Simulation summary

r2SCAN + spin-orbit coupling predicts that conduction-band electrons in diyttrium triselenide (Fddd) has an absolute Seebeck coefficient S(T = 900 K) at doping level N = 1e+18 cm⁻³ of -642 uV/K, an absolute Seebeck coefficient S(T = 900 K) at doping level N = 1e+19 cm⁻³ of -445 uV/K, an absolute Seebeck coefficient S(T = 900 K) at doping level N = 1e+20 cm⁻³ of -251 uV/K and an absolute Seebeck coefficient S(T = 900 K) at doping level N = 1e+21 cm⁻³ of -86 uV/K.
r2SCAN+rVV10 predicts that RbPrS$_2$ (R$\bar{3}$m) (at T = 300 K) has a frequency at 50% cumulative lattice thermal conductivity of 54 1/cm and a frequency at 90% cumulative lattice thermal conductivity of 108 1/cm.
HSE06 + spin-orbit coupling predicts that conduction-band electrons in ordered Hg$_{0.5}$Zn$_{0.5}$Te (P$\bar{4}$m2) has a (S²σ/τ)_max at T = 600 K subject to abs(S) ≥ 100 μV/K of 2.6 ×10¹⁰ W/(m K² s) and a (S²σ/τ)_max at T = 900 K subject to abs(S) ≥ 100 μV/K of 5.4 ×10¹⁰ W/(m K² s).
r2SCAN gives YIrO4 (P21/c) (remark: has imaginary modes) a softest phonon mode frequency (negative if unstable) of -19 1/cm.
r2SCAN predicts that Rb$_2$O$_2$H$_2$SeCl$_4$ (Cmc2$_1$) has a rate of change of the top mode's frequency with pressure of -5.2 cm-1/GPa, a Grüneisen parameter of the highest-frequency mode of -0.02 and a K$_0$ of 15 GPa.
r2SCAN+rVV10 predicts that Rb$_2$K$_2$HgSb$_2$ (R$\bar{3}$m) has a root-mean-square displacement of rubidium along the c axis at 298 K of 0.258 angstrom, an rms vibrational amplitude of rubidium in a direction perpendicular to c at 298 K of 0.173 angstrom, a root-mean-square displacement of potassium along the c axis at 298 K of 0.172 angstrom, an rms vibrational amplitude of potassium in a direction perpendicular to c at 298 K of 0.195 angstrom, a root-mean-square displacement of mercury along the c axis at 298 K of 0.149 angstrom and an rms vibrational amplitude of mercury in a direction perpendicular to c at 298 K of 0.172 angstrom.
r2SCAN+rVV10 predicts that indium monoantimonide-IV (Cmcm) has an average self-force constant of In of 52 N/m and an average self-force constant of Sb of 71 N/m.
r2SCAN gives Zr2O(PO4)2 (Cmce) (at 600 K) an ω at 50% κ$_{ph}$ accumulation (100 nm grains) of 92 1/cm and an ω at 90% κ$_{ph}$ accumulation (100 nm grains) of 365 1/cm.